First-principles data

At the GGA-PBEsol level, Rh2Pd13 (P-3m1, no. 164) shows a calculated bandgap energy of 0.0 eV. According to r²SCAN+U, BaCo2(AsO4)2 (R-3, no. 148) has a volumetric mass density of 5.19 g/cm3 and an energy above the convex hull of competing phases of -28 meV atom⁻¹.